Calculated properties

## PbFe₂Ba₃O₉ (P3̄m1)
HSE12s results
remark: not the ground state
volume: 13 Å^3/atom

## Al5P3Bi2 (R3m), on the lattice of Al5P3Sb2
DFT-PBEsol results
remark: without LO-TO splitting
maximum zone-center phonon frequency (no LO-TO splitting): 443 1/cm

## Nb₄Ta₄VHf (P1̄)
DFT (LDA) results
density of states within about 0.4 eV of the Fermi energy: 1.407 states/eV per atom

## Be₂HgCd₂Te₅ (R3m)
RS-DDH results
calculated E_gap: 1.4 eV

## zinc-blende SiGe (F4̄3m), +3.6% uniaxial strain along [001], other dimensions held
DFT-r2SCAN results
strain-induced change in total energy: 12.49 meV atom⁻¹
tension-positive uniaxial stress: 5.139 GPa

## CaSrF₄ (P4/mmm)
HSE12 results
calculated E_gap: 9.6 eV

## Al₃La₂Ge (P6̄m2)
DFT-r2SCAN results
(ρλ)_c: 26.82 10⁻¹⁶ Ω m²

## Ag₂BaTe₂ (P3̄m1)
r2SCANh results
calculated E_gap: 1.9 eV

## InSiTe₃ (R3̄)
PET-OMAD-S+D3(BJ) (machine-learned potential) results
E_form: -0.2 eV per atom

## AgZr2Al (P4/mmm), on the lattice of MgZr2Al
DFT-PBEsol results
calculated E_gap: 0.0 eV

## ScSn2 (Cmcm)
DFT-HSE06 results
E_form: -0.5 eV per atom

## Al₂GaN₂Sb (P2₁)
DFT-PBEsol results
remark: without LO-TO splitting
maximum zone-center phonon frequency (no LO-TO splitting): 661 1/cm